{"formula": "Zr₃WGe₃Si₅", "sg": "P2", "xc": "PET-OMAD-S (machine-learned potential)", "lowest optical phonon frequency at Γ (imaginary shown as negative) [cm^-1]": 82.87}
{"formula": "YSc₂GaN₄", "sg": "C2/m", "xc": "PET-MAD-S 1.6 (machine-learned potential)", "lowest optical phonon frequency at Γ (imaginary shown as negative) [cm^-1]": -96.27}
{"formula": "HfWSiPd", "sg": "Pmmm", "case": "P = 2.5 GPa", "xc": "DFT-PBE", "lowest optical phonon frequency at Γ (imaginary shown as negative) [cm^-1]": 91.91}
{"formula": "TlNaI₂", "sg": "P4/mmm", "xc": "DFT (LDA)", "lowest optical phonon frequency at Γ (imaginary shown as negative) [cm^-1]": 30.02}
{"formula": "Pd5Hg", "sg": "P3m1", "xc": "PET-OMAD-S (machine-learned potential)", "lowest optical phonon frequency at Γ (imaginary shown as negative) [cm^-1]": 20.30}
{"formula": "PbSnS₂", "sg": "Pmm2", "xc": "CHGNet 0.3.0 (machine-learned potential)", "remark": "doubtful", "lowest optical phonon frequency at Γ (imaginary shown as negative) [cm^-1]": 29.66}
{"formula": "LiZnAlF₆", "sg": "P312", "xc": "DFT-PBEsol", "lowest optical phonon frequency at Γ (imaginary shown as negative) [cm^-1]": 143.7, "mean clamped-ion dielectric constant": 2.252, "zero-frequency electronic refractive index (directional average)": 1.501, "extraordinary minus ordinary refractive index": 0.000}
{"formula": "Cs2ClBr", "sg": "P4/mmm", "case": "+3.6% biaxial strain in the (001) plane, other dimensions held", "xc": "PET-OMAD-S (machine-learned potential)", "lowest optical phonon frequency at Γ (imaginary shown as negative) [cm^-1]": 25.24}
{"formula": "NbMoN₂", "sg": "P3m1", "xc": "PET-OMat-S (machine-learned potential)", "lowest optical phonon frequency at Γ (imaginary shown as negative) [cm^-1]": 81.55}
{"formula": "L12 Ni₃Pd", "sg": "Pm3̄m", "xc": "PET-OMat-S (machine-learned potential)", "lowest optical phonon frequency at Γ (imaginary shown as negative) [cm^-1]": 164.0}
{"formula": "ZrSnC₂", "sg": "P4̄m2", "xc": "DFT-PBEsol", "lowest optical phonon frequency at Γ (imaginary shown as negative) [cm^-1]": 134.4}
{"formula": "SnZn2S3", "sg": "I4/mmm", "xc": "PET-MAD-S 1.6 (machine-learned potential)", "lowest optical phonon frequency at Γ (imaginary shown as negative) [cm^-1]": -118.2}
{"formula": "TiPtSi", "sg": "Pnma", "case": "-1.5% biaxial strain parallel to (001)", "xc": "DFT-PBEsol", "lowest optical phonon frequency at Γ (imaginary shown as negative) [cm^-1]": 83.53}
{"formula": "SiGe", "sg": "P-3m1", "case": "-3% uniaxial strain along [0001]", "xc": "PET-OMat-S (machine-learned potential)", "lowest optical phonon frequency at Γ (imaginary shown as negative) [cm^-1]": 64.86}
{"formula": "Li2SrSnS4", "sg": "I-42m", "case": "at 1 GPa", "xc": "DFT-PBEsol", "lowest optical phonon frequency at Γ (imaginary shown as negative) [cm^-1]": 97.17, "mean clamped-ion dielectric constant": 5.463, "zero-frequency electronic refractive index (directional average)": 2.337, "extraordinary minus ordinary refractive index": -0.047}
{"formula": "Cu₂NiAl", "sg": "Fm3̄m", "xc": "r2SCAN+rVV10", "lowest optical phonon frequency at Γ (imaginary shown as negative) [cm^-1]": 182.4}
{"formula": "WC-type NbN", "xc": "DFT-PBEsol", "lowest optical phonon frequency at Γ (imaginary shown as negative) [cm^-1]": 524.9}
{"formula": "Zr₃CN", "sg": "R3c", "xc": "PET-OMAD-S (machine-learned potential)", "lowest optical phonon frequency at Γ (imaginary shown as negative) [cm^-1]": 135.9}
{"formula": "Al₂AsBi", "sg": "P4̄m2", "xc": "PBE+D3(BJ)", "lowest optical phonon frequency at Γ (imaginary shown as negative) [cm^-1]": 51.96}
{"formula": "CaHgGeSe3", "sg": "P-6", "xc": "DFT-PBE", "lowest optical phonon frequency at Γ (imaginary shown as negative) [cm^-1]": 30.47}
{"formula": "PbGa₂H₂", "sg": "P3̄m1", "xc": "DFT-PBEsol", "lowest optical phonon frequency at Γ (imaginary shown as negative) [cm^-1]": 30.56}
{"formula": "4H-SiC", "case": "+2.4% (0001) biaxial strain, out-of-plane dimension fixed", "xc": "PET-OMAD-S+D3(BJ) (machine-learned potential)", "lowest optical phonon frequency at Γ (imaginary shown as negative) [cm^-1]": 186.4}
{"formula": "HgMg2S2Se", "sg": "P3m1", "xc": "DFT (LDA)", "remark": "doubtful", "lowest optical phonon frequency at Γ (imaginary shown as negative) [cm^-1]": 29.10}
{"formula": "AuAlSn₂", "sg": "P3̄m1", "xc": "WC", "lowest optical phonon frequency at Γ (imaginary shown as negative) [cm^-1]": 78.84}
{"formula": "Heusler TiRu₂Al", "sg": "Fm3̄m", "xc": "DFT (LDA)", "lowest optical phonon frequency at Γ (imaginary shown as negative) [cm^-1]": 195.8}
{"formula": "CdZnSeTe", "sg": "P3m1", "xc": "DFT (LDA)", "lowest optical phonon frequency at Γ (imaginary shown as negative) [cm^-1]": 32.55}
{"formula": "TiPdSi₄", "sg": "R3̄m", "xc": "PET-OMat-S (machine-learned potential)", "lowest optical phonon frequency at Γ (imaginary shown as negative) [cm^-1]": 102.9}
{"formula": "LuSiGeNbO₈", "sg": "I4̄m2", "case": "P = 2 GPa", "xc": "DFT-PBE", "lowest optical phonon frequency at Γ (imaginary shown as negative) [cm^-1]": 102.3, "mean clamped-ion dielectric constant": 4.676, "zero-frequency electronic refractive index (directional average)": 2.162, "extraordinary minus ordinary refractive index": 0.092}
{"formula": "NaAsF4", "sg": "R-3m", "xc": "PET-MAD-S 1.6+D3(BJ) (machine-learned potential)", "lowest optical phonon frequency at Γ (imaginary shown as negative) [cm^-1]": -249.7}
{"formula": "ZnHfO₃", "sg": "R3c", "xc": "DFT-PBE", "lowest optical phonon frequency at Γ (imaginary shown as negative) [cm^-1]": 62.97}
{"formula": "YTiO₃", "sg": "R3c", "xc": "DFT (LDA)", "lowest optical phonon frequency at Γ (imaginary shown as negative) [cm^-1]": 162.8}
{"formula": "SnSiO₄", "sg": "Cmmm", "xc": "r2SCAN+D3(BJ)", "lowest optical phonon frequency at Γ (imaginary shown as negative) [cm^-1]": 146.1, "mean clamped-ion dielectric constant": 3.723, "zero-frequency electronic refractive index (directional average)": 1.930}